Simulation summary

When Ta₆Ni₁₆Ge₇ (Fm3̄m) is calculated with r2SCAN, the number of electrons in occupied 4p states per Ge atom is 3.3 and the occupied Ge 4p band center relative to the Fermi level is -4.91 eV. When C₁₂H₁₆CoN₂O₆ (C2/c) is calculated with r²SCAN+rVV10, the number of electrons in occupied 2p states per N atom is 3.2, the centre of gravity of the occupied N 2p states with respect to the top of the valence band is -5.04 eV, the number of electrons in occupied 1s states per H atom is 0.6, the centre of gravity of the occupied H 1s states with respect to the top of the valence band is -7.14 eV, the number of electrons in occupied 3d states per Co atom is 7.2 and the centre of gravity of the occupied Co 3d states with respect to the top of the valence band is -1.78 eV. When YFe₂B₂C (I4/mmm) is calculated with r2SCAN, the number of electrons in occupied 4d states per Y atom is 1.9, the occupied Y 4d band center relative to the Fermi level is -3.50 eV, the number of electrons in occupied 3d states per Fe atom is 6.7, the occupied Fe 3d band center relative to the Fermi level is -2.34 eV, the number of electrons in occupied 2p states per B atom is 2.6 and the occupied B 2p band center relative to the Fermi level is -4.08 eV. We ran r²SCAN+U on Ga₂CrVO₆ (R3) and found that its number of electrons in occupied 4s states per Ga atom is 0.5, its centre of gravity of the occupied Ga 4s states with respect to the top of the valence band is -7.32 eV, its number of electrons in occupied 4p states per Ga atom is 0.7, its centre of gravity of the occupied Ga 4p states with respect to the top of the valence band is -5.45 eV, its number of electrons in occupied 3d states per Cr atom is 4.1 and its centre of gravity of the occupied Cr 3d states with respect to the top of the valence band is -2.82 eV. When Y₂Pd₃CuGa₄ (P4̄m2) is calculated with r2SCAN, the number of electrons in occupied 4d states per Y atom is 1.9, the occupied Y 4d band center relative to the Fermi level is -2.35 eV, the number of electrons in occupied 4d states per Pd atom is 9.2, the occupied Pd 4d band center relative to the Fermi level is -3.63 eV, the number of electrons in occupied 3d states per Cu atom is 9.7 and the occupied Cu 3d band center relative to the Fermi level is -3.17 eV. When LaIr6Si4 (P-6m2) is calculated with r2SCAN, the number of electrons in occupied 3p states per Si atom is 2.7 and the occupied Si 3p band center relative to the Fermi level is -5.02 eV. We ran r2SCAN on LaAlO₃ (P1̄) and found that its number of electrons in occupied 2p states per O atom is 5.0 and its centre of gravity of the occupied O 2p states with respect to the top of the valence band is -1.64 eV. We ran r2SCAN on MnRu₅Ga₄ (P4/mmm) and found that its number of electrons in occupied 4p states per Ga atom is 2.1 and its occupied Ga 4p band center relative to the Fermi level is -4.01 eV.